Calculated properties

Task: estimate the HSE06 hybrid DFT result for a Zn_{In} center in InGa3N2Sb2 (C2, no. 5) (1 out of 4).
Answer: density of states within about 0.4 eV of the Fermi level 0.124 states/eV per atom

Task: estimate the GAM result for TiW2CrN2 (P4mm, no. 99) (remark: doubtful: it includes the strain energy of another functional's geometry).
Answer: formation energy -0.13 eV per atom